First-principles data

DFT (r2SCAN) gives the (100) surface of Ga2Al3Sb5 in I-4m2 (6.5 Å film) a conduction band minimum below the vacuum level of 4.75 eV.
DFT (r2SCAN) gives the (010) facet of InGaAsSb in Cm (4.3 Å thick) a conduction band minimum below the vacuum level of 3.67 eV.
HSE06+D3 gives an ultrathin sheet of HgHI in P1 (1L nanosheet) a conduction band minimum below the vacuum level of 4.15 eV.
r2SCAN+D4 predicts that the (311) facet of alpha-calcium fluoride (6.5 Å thick) has a conduction band minimum below the vacuum level of 1.44 eV.
HISS+SOC gives the (001) facet of platinum disulfide in Fd-3m (12.5 Å thick) a conduction band minimum below the vacuum level of 5.16 eV.
HISS predicts that a thin film exposing the (100) face of strontium tellurate (around 8 Å in thickness) has a conduction band minimum below the vacuum level of 4.62 eV.
DFT (PBEsol) gives the (001) facet of Tl2ZnF4 in I4/mmm (13.8 Å thick) a conduction band minimum below the vacuum level of 2.31 eV.
DFT (PBEsol) gives the (110) surface of K3CrH6 in Fm-3m (5.9 Å film) a conduction band minimum below the vacuum level of 1.36 eV.
HSE12s predicts that W_Mo in a sheet of Cu2MoSe4 (1/4 substitution) has a conduction band minimum below the vacuum level of 4.29 eV.
r2SCAN+D3(BJ)-ATM predicts that the (010) facet of AgZnInSe3 in Cm (8.3 Å thick) has a conduction band minimum below the vacuum level of 4.20 eV.
DFT (r2SCAN) predicts that the (001) facet of KGaSe2 in C2/c (5.4 Å thick) has a conduction band minimum below the vacuum level of 2.41 eV.
rVV10 predicts that an ultrathin sheet of MgGe2I6 in C2/m (1L nanosheet) has a conduction band minimum below the vacuum level of 3.69 eV.
DFT (r2SCAN) gives the (100) facet of Cs2TiBr5I in I4mm (15.3 Å thick) a conduction band minimum below the vacuum level of 4.84 eV.
hybrid DFT (HSE06) gives the (100) facet of Ag2SiSe3 in Cmc2_1 (12.0 Å thick) a conduction band minimum below the vacuum level of 3.86 eV.
PBEsol+D3(BJ) predicts that the (110) facet of CsH2N in P2_1/m (9.6 Å thick) has a conduction band minimum below the vacuum level of 1.10 eV.
hybrid DFT (HSE06) predicts that the (110) facet of Ga2PSb in I-42d (4.1 Å thick) has a conduction band minimum below the vacuum level of 3.51 eV.
r2SCAN+D3(BJ)-ATM predicts that the (010) facet of Ba2ThCu2Se5 in C2/m (6.3 Å thick) has a conduction band minimum below the vacuum level of 3.35 eV.
r2SCAN+D3(BJ) gives the (010) facet of La3ScO6 in Amm2 (9.3 Å thick) a conduction band minimum below the vacuum level of 1.52 eV.
DFT (PBEsol) predicts that the (10-10) surface of Ca2PbBr6 in P-31m (12.6 Å film) has a conduction band minimum below the vacuum level of 2.77 eV.
r2SCAN+SOC gives the (100) facet of ScTe4 in P4/mcc (12.6 Å thick) a conduction band minimum below the vacuum level of 4.64 eV.
HSEsol gives the (010) surface of Fr2Tl3I5 in C2/m (7.6 Å film) a conduction band minimum below the vacuum level of 1.95 eV.
r2SCAN+rVV10 gives the (11-20) facet of SrVZnF6 in P312 (5.4 Å thick) a conduction band minimum below the vacuum level of 2.54 eV.
r2SCAN+D4 gives an ultrathin sheet of CaPS3 in R-3 (N = 4 layers) a conduction band minimum below the vacuum level of 3.95 eV.
WC gives the (001) surface of alpha-GaBr2 in Pnna (15.0 Å film) a conduction band minimum below the vacuum level of 3.32 eV.
DFT (r2SCAN) predicts that the (110) facet of K3BAs2 in C2/c (12.6 Å thick) has a conduction band minimum below the vacuum level of 1.31 eV.
hybrid DFT (HSE06) predicts that the (100) surface of Li2BaAs2 in I4/mmm (6.7 Å film) has a conduction band minimum below the vacuum level of 2.39 eV.
HSEsol gives the (11-20) facet of magnesium cyanamide in P6_3/mmc (8.1 Å thick) a conduction band minimum below the vacuum level of 1.67 eV.
rSCAN predicts that the (010) facet of Ga2SSe2 in Cm (11.3 Å thick) has a conduction band minimum below the vacuum level of 4.13 eV.
hybrid DFT (HSE06) gives the (100) surface of Ta2MoSi2 in P4/mbm (6.5 Å film) a conduction band minimum below the vacuum level of 4.40 eV.
DFT (r2SCAN) predicts that the (010) facet of Mg2AgInSe4 in Cm (6.4 Å thick) has a conduction band minimum below the vacuum level of 4.16 eV.
optB88-vdW gives an ultrathin sheet of ZrPt2Se4Te2 in Cm (1L nanosheet) (remark: doubtful) a conduction band minimum below the vacuum level of 4.76 eV.
rVV10 predicts that an ultrathin sheet of tin telluride in Pnma (1L nanosheet) has a conduction band minimum below the vacuum level of 3.56 eV. Measurements on SnTe (cubic, Fm-3m) find an electron affinity of 4.5 eV (298 K).